Calculated properties

| formula | symmetry | case | theory | remark | result |
|---|---|---|---|---|---|
| reactant complex of the gas-phase reaction CH3C(O)OH + Si(OCH3)(OSiH3)3 → CH3OH + Si(OSiH3)3(OC(O)(CH3)) | - | singlet; second reactant: a molecular model of a methoxy group; surface modeled: silica | r2SCAN-D4//ωB97X-D3(BJ) | not checked against measurements | enthalpy relative to the separated reactants at 298 K -45.8 kJ mol⁻¹ |
| gaseous Hf(MeCp)2Me | - | name: methylbis(methylcyclopentadienyl)hafnium | binary-encounter-Bethe (BEB) theory on Hartree-Fock orbitals with an ωB97M-V threshold | not checked against measurements; Hartree-Fock's electronic state may differ from DFT's | total cross section for ionization by electron impact at 8 eV 0.783 Å²; total cross section for ionization by electron impact at 10 eV 2.04 Å²; total cross section for ionization by electron impact at 12 eV 4.16 Å²; total cross section for ionization by electron impact at 15 eV 7.44 Å²; total cross section for ionization by electron impact at 20 eV 14.6 Å²; total cross section for ionization by electron impact at 30 eV 25.1 Å² |
| gas-phase dissociative ionization e⁻ + GaH3(NCMe) → GaH2(NCMe)⁺ + H + 2 e⁻ | - | NCMe: acetonitrile | ωB97M-V//ωB97X-D3(BJ) | not checked against measurements | thermochemical threshold at 0 K 8.77 eV |
| hexagonal lanthanum sesquioxide | P-3m1 | oxygen divacancy (V_O–V_O), charge -3, spin 3/2, on the O site with 4 La at a mean 2.39 Å and the O site with 4 La at a mean 2.39 Å, about C2h symmetry, nucleus: La with 5 O at 2.40 to 2.90 Å, with the most spin, mean of 2 alike | HSE06 | the ground state is unsure | N↑ − N↓ in the atom's Voronoi cell 0.548 electrons; PAW-sphere s spin population of the atom 0.009 electrons; net p-electron spin within the atom's projector augmented-wave sphere 0.019 electrons; d-orbital spin population in the atom's PAW sphere 0.182 electrons; atomic f spin population ρ_f (PAW sphere) 0.012 electrons |
| stack of α-In2Se3 (fourfold side down), α-In2Se3 (fourfold side down) and α-In2Se3 (fourfold side up) (bottom to top) in AbBcA BaAcB AcBbA stacking | - | sites lettered from the bottom, anions in capitals | LDA | not checked against measurements; rough, as the gap is nearly or fully closed; the LDA lacks long-range dispersion | per-interface interlayer cohesive energy 11.94 meV/Å² |
| Mo(110) (clean surface) | - | reaction Ru(EtCp)2 → Ru(EtCp)* + EtCp* (Ru(EtCp)2 = bis(ethylcyclopentadienyl)ruthenium) at a full inhibitor layer of ethanol (bound by EtOH → C2H5O* + ½ H2; 5.9 per nm²), less one molecule per cell,, 1.54 nm² cell | rev-vdW-DF2//r2SCAN+rVV10 | not checked against measurements; a product has no bond to the surface, and might desorb; the reference layer relaxed to a lower form | energy change of reaction from isolated reactants to adsorbed products 0.83 eV |
| amorphous Ga-Zn mixed oxide with a molar Ga-to-Zn ratio of 1:2 | - | Zn atom (bonded to 4 O at 1.91 to 2.18 Å), defect-free, quenched sample 1 | r²SCAN | such values missed their lab check; a learned potential made the glass | QCC C_Q for Zn-67 25.4 MHz; electric field gradient asymmetry parameter 0.51 |
| Sb-substituted 4H-SiC (P63mc, 6.25% of C atoms replaced, dopant density 3.0×10²¹ cm⁻³) | - | periodic array of neutral dopants, site beside 4 Si (hexagonal), at the undoped r2SCAN lattice, site symmetry 3m, no spin-orbit coupling | HSE06 on r2SCAN geometries | not checked against measurements; another form is close in energy, and other methods may prefer it; the valence band edge is ill-defined | theoretical mean energy of the lowest minority-spin impurity band in the gap (above the valence band edge) 0.24 eV; theoretical bottom of the lowest minority-spin impurity band in the gap (above the valence band edge) -0.22 eV; theoretical top of the lowest minority-spin impurity band in the gap (above the valence band edge) 1.81 eV; filling fraction of the lowest-lying minority-spin impurity band within the gap 100 %; share on Sb of the lowest minority-spin impurity band in the gap 36 %; proportion of the lowest in-gap impurity band localised on the neighbours of Sb (minority spin) 17 % |
| OH-terminated amorphous Ta2O5 (4.7 OH nm⁻²) | - | reaction O-H* + Ru(chd)(CO)3 → O-Ru(CO)3(chd·H)* (Ru(chd)(CO)3 = tricarbonyl(1,3-cyclohexadiene)ruthenium), 1.27 nm² cell, gas at 10 Pa | transition-state theory on HSE06-D3(BJ)//r2SCAN+rVV10 | r2SCAN+rVV10 missed its lab check on sticking probabilities; one patch of a glass that a learned potential made; other bonds change too; the slab has a lower form; with estimated vibrations | log10 of the reverse rate constant in s⁻¹ at 250 °C 4.1 |
| 2H-WS2 | P63/mmc | interstitial Ti, with the pure elements as reservoirs | rev-vdW-DF2 with HSE06 band edges | a lower state may be missing; not checked against measurements | formation energy (E_F = E_g/2) 1.87 eV; lowest-formation-energy charge state at midgap 1 e |
| bulk CoCl2 crystal | R-3m | etch reaction CoCl2(s) + CH3CN(g) → CoCl2(CH3CN)(g) | rev-vdW-DF2//r2SCAN+rVV10 | only r2SCAN+rVV10 has a lab check's verdict | overall reaction energy per removed atom 0.91 eV |
| isolated AlN(0001) slab of 3 cation planes built from the P6_3mc wurtzite phase | - | 2×2 cell, with 3 × (OH⁻ added on the positive face and H⁺ added on the negative face) per 33 Å² cell | LDA on r2SCAN+rVV10 geometries | not checked against measurements; sensitive to the arrangement of H | vacuum level on the side the polarization points toward minus that on the opposite side 0.83 eV |
| gaseous GeCl2(NEtMe)⁺ | - | singlet, cation of: dichloro(ethylmethylamido)germanium | ωB97X-D3(BJ) | the ion is at best metastable | distance between the central Ge atom and a coordinating Cl atom 2.055 angstrom; distance between Ge and N 1.728 angstrom; bond angle ∠(Cl–Ge–Cl) 118 degrees; Cl–Ge–N angle 121 degrees |
| S substituting for Ni at the (011) twin boundary in MnP-type NiSi | - | one solute atom per 0.66 nm² | r²SCAN | not checked against measurements | min E_seg vs. substitutional solute in bulk NiSi (E_seg < 0: segregation favored) -0.33 eV |
| gaseous MnH(CO) | - | name: carbonylhydridomanganese | ωB97X-D3(BJ) | - | net Hirshfeld charge on the Mn atom 0.33 e; net Hirshfeld charge on the H atom -0.20 e; CO ligand charge (Hirshfeld) -0.12 e; net Hirshfeld spin population at the Mn site 4.33; net Hirshfeld spin population at the H site 0.00; Hirshfeld spin population on the carbonyl ligand -0.33 |
| bixbyite diindium trioxide | Ia-3 | Cu at the In position, charge 0, spin 1, on the In site with 6 O at a mean 2.18 Å, about S6 symmetry, nucleus: In with 6 O at 2.14 to 2.23 Å, 6.36 Å from the atom with the most spin, mean of 6 alike | HSE06 | - | N↑ − N↓ in the atom's Voronoi cell 0.000 electrons |
| amorphous Ga-Zn oxide (Ga:Zn = 1:5) | - | Zn atom (bonded to 4 O; 2.78 Å from the defect) at interstitial H (charge -1; as H on metal; nearest metals Zn at 1.6 Å, Zn at 1.7 Å, Zn at 2.2 Å, Zn at 2.8 Å and Zn at 3.2 Å) | HSE06 on r2SCAN geometries | such values missed their lab check; a learned potential made the glass; usually not the lowest form at this charge; includes a lasting rearrangement of the glass; the sign means little, as η is near 1 | QCC C_Q for Zn-67 21.8 MHz |
| aqueous-phase HF2⁻ attack cleaving the Ti–N linkage of the Ti(OH)3-NHTi(OH)3 cluster representing an oxidized titanium nitride surface | - | 3 further explicit waters, etchant at 1 mol/L, a path on which the metal first binds the new group | ωB97M-V/SMD//B3LYP-D4 | this method missed its lab check; the metal has fewer neighbors than in many solids, so may react far more easily than its film; the metal may hold too few waters; ωB97M-V's barriers on metals are below measured ones; forms with a further bridge, which can be much lower, were left out | gas-phase electronic contribution to the activation free energy at 25 °C -26.1 kJ mol⁻¹; ΔΔG‡_solv (continuum model, 25 °C) 75.9 kJ mol⁻¹; ΔZPE‡ at 25 °C -9.7 kJ mol⁻¹; thermal enthalpy term ΔH‡_therm of the Gibbs energy of activation at 25 °C 0.1 kJ mol⁻¹; entropy term (-TΔS) of the free energy barrier at 25 °C -1.8 kJ mol⁻¹ |
| the aqueous cleavage of the Si-Si bond of Si(OH)-Si across the dimer of a nine-atom cage cut from Si(100) and capped with H (a cluster model of silicon) by F⁻ | - | 3 further explicit waters, etchant at 1 mol/L, associative path | r2SCAN-D4/SMD//B3LYP-D4 | this method missed its lab check | ΔG_RC relative to isolated reactants (T = 25 °C) 12.7 kJ mol⁻¹; activation free energy from the separated reactants to the first transition state (Si–F bond formation) at 25 °C 69.5 kJ mol⁻¹; Gibbs free energy of the first intermediate (adduct) relative to the separated reactants at 25 °C 25.7 kJ mol⁻¹; ΔG‡ of TS2 (Si–Si scission, 25 °C) measured from the separated reactants 37.2 kJ mol⁻¹; free energy of intermediate 2, with the bond cleaved and a new group on the centre, relative to the isolated reactants at 25 °C 20.6 kJ mol⁻¹; TS3 free energy referenced to the free reactants (H transfer, 25 °C) 20.5 kJ mol⁻¹ |
| zinc monoxide | - | Si at the Zn position, charge +2, no free-carrier scattering, 1e20 defects/cm³, averaged over directions | PBEsol (partly with r2SCAN force constants) + T-matrix and Boltzmann transport | the same calculation in r2SCAN missed its lab check on dopants that give free carriers; the defect's scattering is probably a little low | loss of lattice thermal conductivity (LTC) at 300 K 28 %; excess thermal resistivity at 300 K 8.3 m K/kW |
| monoclinic (P21/c) HfO2 in which Zr takes 75% of the metal sites by successively filling neighbouring metal planes normal to the a axis of the polar structure | - | stress-free, Zr24Hf8O64 cell | r²SCAN | not checked against measurements | one third of the trace of the optical dielectric tensor 4.78 |
| amorphous InGaZnO_x (In/Ga/Zn molar ratio 4/2/3) | - | O atom (neighbours Zn at 1.89 Å (which has 4 O), Zn at 1.96 Å (4 O), In at 2.05 Å (4 O), In at 2.62 Å (6 O); 1.84 Å from the defect) at an O vacancy (charge +2; the missing O was bonded to 2 In, 1 Ga and 1 Zn; nearest metals Zn at 2.0 Å, In at 2.2 Å, Ga at 2.3 Å, In at 2.6 Å and Zn at 3.1 Å), 1 eV broadening, energy scale calibrated to ZnO's measured peak | r2SCAN with half a core hole | such values missed their lab check; a learned potential made the glass | X-ray absorption onset E_onset at the O K edge (0.25 Mb criterion) 531.12 eV; centroid energy of the O K-edge absorption spectrum between 528 and 548 eV 538.35 eV; energy position of peak 1 of 3 in the O K-edge X-ray absorption near-edge structure 534.2 eV; photon energy of O K-edge absorption peak 2 of 3 536.1 eV; photon energy at the 3rd of 3 O K-edge absorption maxima 539.6 eV |
| Mg2Rh5GeB2 | P4/mbm | r2SCAN structure | r2SCAN + Boltzmann transport with a constant mean free path | this method missed its lab check | 295 K Hall concentration (unsigned, from the mean Hall coefficient) 0.569 ×10²² cm⁻³; Hall mobility per nm of mean free path at 295 K 3.71 cm2/V·s |
| reaction CHFCl(g) → CHCl(g) + F(g) | - | - | r2SCAN-D4//ωB97X-D3(BJ) | not checked against measurements; a ground state's spin is unsure | BDE(0 K) 4.98 eV |
| 1st TS for Ge-O cleavage with HF2⁻(aq) as the etching species and the GeCl2(OH)-OGeH3 cluster standing in for GeO2 | - | 3 further explicit waters, etchant at 1 mol/L, associative path; at this point: Ge-F forms | B3LYP-D4/C-PCM | - | Ge–O distance to the leaving group 1.756 angstrom; imag. freq. (abs. value) 34 1/cm; germanium–fluorine separation along the forming bond 2.633 angstrom; attack angle relative to the bond to the leaving group 76 degrees |
| Co(0001) (clean surface) | - | tricarbonyl(trimethylenemethane)ruthenium adsorbed on a full inhibitor layer of butanethiol (bound by BuSH → C4H9S* + ½ H2; 6.1 per nm²), 1.47 nm² cell | r2SCAN+rVV10 | not checked against measurements | molecular ΔE_ads (negative for binding) -0.32 eV |
| the reaction hfac* + HCOOH* → Hhfac* + HCOO* on Ir(111) | - | Hhfac: hexafluoroacetylacetone (enol), hfac: hexafluoroacetylacetonate | harmonic transition-state theory on RPBE//rev-vdW-DF2 | - | log10 k_b (s⁻¹ per site, unit coverages) at 300 °C 10.1 |
| 4-layer stack of H-MoTe2 in AbA BcB CaC BcB stacking | - | sites lettered from the bottom, anions in capitals | optB86b-vdW | not checked against measurements | V_2 − V_1 (mean electrostatic potential at each layer's atoms, layers numbered from the bottom) -46.7 mV; V_3 − V_2 (mean electrostatic potential at each layer's atoms, layers numbered from the bottom) -52.9 mV; V_4 − V_3 (mean electrostatic potential at each layer's atoms, layers numbered from the bottom) 42.3 mV |
| bare Ru(0001) | - | C atom (in C14H16Ru; bonded to 2 H and 2 C; one of 2 alike) of reacted Ru(EtCp)2 (split into C14H16Ru (on Ru) and 2 × H (on Ru)), coverage 0.99 per nm² | r2SCAN ΔSCF on r2SCAN+rVV10 geometries | its lab check passed, but had no case like this; other products may be lower; the hole is probably overscreened in this small cell; a charge-transfer final state, so the main line may lie higher | E_B(C 1s) (E_F = 0, calibrated to one experimental line) 285.67 eV |
| hydroxylated m-ZrO2(-111) with 4.5 bridging OH/nm² | - | reaction OH* + aniline → NHPh* + H2O, 1.33 nm² cell | r2SCAN+rVV10 | not checked against measurements | energy change of reaction from isolated reactants to adsorbed products -1.19 eV; energy of the separated products relative to the separated reactants 0.06 eV; desorption energy E_des of the gas-phase product 1.26 eV |
| amorphous In-Ga-Zn oxide (In:Ga:Zn = 2:1:2) | - | Zn atom (bonded to 4 O; 3.19 Å from the defect) at an O vacancy (charge +2; the missing O was bonded to 1 Ga and 3 Zn; nearest metals Ga at 2.1 Å, Zn at 2.2 Å, Zn at 2.3 Å, Zn at 2.7 Å and Zn at 3.2 Å) | HSE06 on r2SCAN geometries | such values missed their lab check; a learned potential made the glass; includes a lasting rearrangement of the glass | QCC C_Q for Zn-67 25.1 MHz |
| H-terminated Si(110) | - | reaction Ge2H6(g) + H* → GeH3* + GeH4(g) (exchange with a surface group; the molecule's Ge atom gives one of its own H atoms to the leaving group, and takes the surface's) at a surface Si atom, 1.25 nm² cell | rev-vdW-DF2//r2SCAN+rVV10 | not checked against measurements; a lower path may exist | surface reaction barrier from the adsorbed reactant, E_act 1.35 eV; E_TS − E(separated reactants) 1.11 eV; reverse barrier from the adsorbed products 1.34 eV; overall barrier height, largest energy difference between any state and a later, higher one, counting desorption 1.35 eV |